Calculated properties

Calculations on an O atom (bonded to 2 Ga and 1 Zn; 3.25 Å from the defect) at interstitial H (charge -1; as a hydroxyl; nearest metals Ga at 2.3 Å, Ga at 2.3 Å, Zn at 3.0 Å, Ga at 3.0 Å and Ga at 3.1 Å) in gallium zinc oxide (amorphous, 5 Ga per 1 Zn) with HSE06 on r2SCAN geometries (remark: such values missed their lab check; a learned potential made the glass; the structure isn't a minimum in HSE06; metals trap two of the electrons) yield a nuclear quadrupole coupling constant C_Q of ¹⁷O of 5.80 MHz. Calculations on an In atom (neighbours O at 2.05, 2.06, 2.11 and 2.23 Å; H at 2.10 Å; nearest metal In at 3.30 Å; 2.1 Å from the defect) at an O vacancy holding two H (charge +2; as one H on metal and a hydroxyl; the missing O was bonded to 4 In; nearest metals In at 2.2 Å, In at 2.2 Å, In at 2.2 Å, In at 2.7 Å and In at 3.8 Å) in indium gallium oxide (amorphous, 3 In per 1 Ga) with r2SCAN ΔSCF (remark: not checked against measurements; a learned potential made the glass; without the cell's charged background, about 0.2 eV higher per unit of positive charge) yield an In 3d chemical shift in binding energy, referenced to the average of all In sites in the defect-free film of 0.58 eV. With harmonic transition-state theory on rev-vdW-DF2, we obtain for the reaction Hf(CH3)2Cp2* + H* → Hf(CH3)2(Cp)* + CpH* on Hf/N-terminated HfN(100) (remark: this method missed its lab check on barriers; an adsorbed state has a lower form, perhaps behind a barrier; the saddle is only one stage's, and another may be higher; a lower minimum lies just before the saddle; DFT didn't follow the whole path) a log10 of the forward reaction rate per site in s⁻¹ at unit coverages and 200 °C of -2.4, a log10 of the forward reaction rate per site in s⁻¹ at unit coverages and 300 °C of -0.1 and a log10 of the forward reaction rate per site in s⁻¹ at unit coverages and 400 °C of 1.5. Calculations on interstitial O near the interface of SiO2 on the polar faces of Al0.25Ga0.75N (0.4 Å into the amorphous SiO2 from interface 2, the N face, (000-1), of Al0.25Ga0.75N against SiO2, bonded to 1 N + 1 Si at charge +1, bonded to 1 Al + 1 Ga + 1 Si at charge -2) with HISS (remark: one site in one model; shallow levels aren't counted; includes a wider rearrangement of the stack) yield a lowest-energy charge state with the Fermi level at the Al0.25Ga0.75N valence band edge of 1 e and a stable charge state for the Fermi level at the Al0.25Ga0.75N conduction band minimum of -2 e.